With r²SCAN, we obtain for La(CN₂)F (Cmcm) a formation energy from the elements of -1.90 eV atom⁻¹.